DFT results

Compound, Symmetry, Method, Width of the hyperbolic frequency range [eV], Average interband contribution to Im(ε) in the 800–2500 nm range
ScCu8Ga3, P3m1, DFT-r2SCAN, 0.00, 80
Pt8GaAl2, Immm, DFT-r2SCAN, 0.00, 49
Sr3Rh7Si2, "R-3m, No. 166", DFT-r2SCAN, 0.00, 54
Ti4GaSbN2, P-6m2, DFT-r2SCAN, 0.00, 37
Ca2Pd5InGe2, P4/mbm, DFT-r2SCAN, 0.00, 40
Sc2Mg2Ti, "I4/mmm, No. 139", DFT-r2SCAN, 0.00, 43
MgAgZn, "Imma, No. 74", DFT-r2SCAN, 0.00, 45
BaMg11Au, "C2/m, No. 12", DFT-r2SCAN, 0.00, 59